First-principles data

With PET-OMat-S (machine-learned potential), we obtain for Be2Cd2S3Se (P3m1, no. 156) an energy of formation of -0.64 eV per atom.

With DFT-PBEsol, we obtain for Sc2IrPd (P4/mmm) an energy of formation of -0.96 eV per atom.